Computed values

Task: estimate the r2SCAN result for V₆AlSn in Pm3̄.
Answer: maximum magnetic moment on an individual atom 1.32 μB, net magnetization 0.00 T, magnitude of the spin polarisation P at the Fermi energy 0.00 % and min(E_non-FM) − EFM -27 meV per magnetic atom

Q: What does Meep, on r2SCAN+U with the gap of HSE06 give for γ-trititanium pentoxide?
A: The wire-grid polarizer extinction ratio at 365 nm is 2.3 dB and the 365 nm transmittance as a wire-grid polarizer is 88 %.

Q: What does r2SCANh give for LaGaTe₂ in P2₁/m?
A: The computed minimum vertical gap between the valence and conduction bands is 1.70 eV, the computed Eg^SOC is 1.58 eV, the calculated density is 6.45 g/cc and the energy relative to competing phases is 43 meV atom⁻¹.

Q: What does r2SCAN give for Ra₂Mg(BO₃)₂ in R3̄m?
A: The calculated density is 6.78 g/cc, the energy relative to competing phases is -22 meV atom⁻¹ and the cohesive energy (E_coh) is 6.03 eV atom⁻¹.